| Compound | Space group | measured | Method | Elastic shear modulus [GPa] | E [GPa] | Negative ratio of transverse to axial strain | Theoretical density [g/cm3] | Hydrostatic bulk modulus [GPa] | AU |
|---|---|---|---|---|---|---|---|---|---|
| YGeF7 | P21/c | - | r2SCAN | 42.5 | 104 | 0.23 | 4.18 | 62.6 | 1.4 |
| CaCrGe3 | P6_3/mmc, #194 | - | r2SCAN | 49.1 | 120 | 0.22 | 5.46 | 68.9 | 0.18 |
| Bi3Nb12Sb | Pmmm, #47 | - | r2SCAN | 74.9 | 196 | 0.31 | 10.2 | 171 | 0.40 |
| BaCd2Pt | Cmcm, #63 | - | r2SCAN | 21.3 | 55.0 | 0.29 | 8.85 | 42.1 | 0.89 |
| Sr2Pd4GaSi3 | P-4m2 | - | r2SCAN | 35.6 | 95.6 | 0.34 | 6.67 | 102 | 0.88 |
| ZrTi2C3 | P-3m1 | - | r2SCAN | 179 | 432 | 0.21 | 5.55 | 247 | 0.00 |
| AuGaSe2 | P4_2/m, #84 | - | r2SCAN+rVV10 | 8.1 | 20.7 | 0.28 | 6.19 | 14.4 | 1.7 |
| Ca3Ga3NbO14Si2 | P321, #150 | density 4.15 g/cm³ (langasite type, single crystal, 298 K) | r2SCAN | 39.5 | 106 | 0.34 | 4.13 | 109 | 0.42 |
| Ga4NiSc5 | P4/mmm, #123 | - | r2SCAN | 38.6 | 101 | 0.31 | 5.18 | 89.6 | 3.7 |
| AgScSeSrTe2 | Cmcm, #63 | - | r2SCAN+rVV10 | 26.6 | 67.6 | 0.27 | 5.90 | 49.1 | 0.09 |
| Pt3ZnB | R-3m | - | r2SCAN | 66.6 | 178 | 0.34 | 15.4 | 184 | 0.61 |
| RhPd2Zn3 | P4/mmm | - | r2SCAN | 59.9 | 161 | 0.34 | 10.4 | 172 | 2.1 |